With DFT-PBEsol, we obtain for RuTlTeO6 (space group P312, #149) a bulk modulus B0 of 43 GPa.
With DFT-PBEsol, we obtain for VMoIr6 (space group P-6m2, #187) a C33 of 713.5 GPa, a C44 of 188.4 GPa and a Voigt-Reuss-Hill Poisson ratio ν_VRH of 0.253.
Calculations on the (11-20) surface of InAl3N2P2 (space group P3m1) (8.8 Å film) with DFT-HSE06 yield an ionisation energy of 5.04 eV.
With DFT-PBEsol, we obtain for the (100) surface of InBi (space group I4/m) (12.0 Å film) a surface energy γ of 0.34 J/m².
With HSE06+D3(BJ), we obtain for Hf3ZrS4Se4 (space group P2/m) a calculated largest eigenvalue gap in the neighborhood of the Fermi level of 1.190 eV and a calculated energy separation between the highest filled and lowest empty states of 1.190 eV.
With DFT-r2SCAN, we obtain for the (001) surface of NaH (space group Fm-3m) (14.3 Å film) a surface energy γ of 0.26 J/m².
With DFT-r2SCAN, we obtain for neutral antisite nitrogen on the phosphorus sublattice in In3N2P (space group Cc, #9) (36-atom cell, chemical potentials of the pure elements) a formation enthalpy of 0.61 eV.
Calculations on a neutral zirconium self-interstitial in ScHfZr6 (space group P-6m2, #187) (24-site supercell) with DFT-r2SCAN yield a maximum change in position of a host atom of 2.242 Å.
Calculations on Ge2As2Te5 (space group P-3m1, #164) with DFT-HSE06 yield a calculated largest eigenvalue gap in the neighborhood of the Fermi level of 0.535 eV and a calculated energy separation between the highest filled and lowest empty states of 0.535 eV.
With DFT-PBEsol, we obtain for a germanium dopant on a tin site in CdSn2Te3 (space group I4/mmm, #139) (1 in every 10 substituted) a substitution energy of 0.39 eV.
Calculations on the (11-20) facet of La2FePdO6 (space group R-3, #148) (5.6 Å thick layer) with DFT-HSE06 (remark: not the ground state) yield an ionisation energy of 6.05 eV.
With TASK, we obtain for Cd substituting for Zn in chalcopyrite ZnSnAs2 (space group I-42d) (1 in 8) a calculated largest eigenvalue gap in the neighborhood of the Fermi level of 0.714 eV and a calculated energy separation between the highest filled and lowest empty states of 0.714 eV. In experiments on undoped ZnSnAs2 (I-42d), the band gap is 0.73 eV.
With PBEsol+SOC, we obtain for the (100) facet of Pu2Pd2In (space group P4/mbm, #127) (7.4 Å thick layer) (remark: not the ground state) a work function Φ of 3.16 eV.
Calculations on a selenium dopant on an arsenic site (site 5 of 8) in ordered In0.125Ga0.375Al0.5As (space group Cm, #8) (1 in every 24 substituted) with DFT-HSE06 (remark: doubtful) yield a calculated largest eigenvalue gap in the neighborhood of the Fermi level of 1.204 eV.
Calculations on a lithium dopant on a magnesium site in antifluorite Mg2Ge (1 in every 32 substituted) with DFT-r2SCAN yield a substitution energy of 0.02 eV.
With DFT-PBEsol, we obtain for the (100) facet of CaRh2Al2 (space group P4/nmm, #129) (6.4 Å thick layer) a calculated bandgap of 0.00 eV.
Calculations on a sheet of CaPb2O2Cl2 (space group C2/m) (1 layer) with rVV10 yield a direction-averaged hole mass mh (harmonic mean) of 4.501 m_0.
With DFT-r2SCAN, we obtain for LuLi3Ag2 (space group C2/m) (remark: doubtful: the cell and its end members may not have kept one structure) a mixing energy relative to LuAg5 and LuLi5 in the C2/m structure of -96.58 meV/atom.
Calculations on Pb substituting for Bi in LuBi2O4At (space group P4/mmm) (1 in 8) with DFT-r2SCAN yield a substitution energy of 0.42 eV.
With EAM (force field), we obtain for FePtCu2 (space group I-4m2, #119) a mean atomic volume of 11.9 Å^3/atom.
With DFT (LDA), we obtain for an indium dopant on a boron site in wurtzite BN (1 in every 36 substituted) (remark: doubtful: it includes the strain energy of another functional's geometry) a substitution energy of 9.84 eV.
With SOGGA, we obtain for the (010) facet of CaYO4 (space group Cm, #8) (3.7 Å thick layer) a work function Φ of 4.74 eV.
Calculations on ZrTaW4 (space group P63mc) with r2SCAN-L yield a mean density of states in a window of roughly ±0.4 eV centred on EF of 0.590 states/eV per atom.
Calculations on a nickel dopant on a silicon site (4-fold site) in ScPt2Si2 (space group P4/nmm, #129) (1 in every 16 substituted) with DFT-PBEsol yield a mean density of states in a window of roughly ±0.4 eV centred on EF of 0.515 states/eV per atom.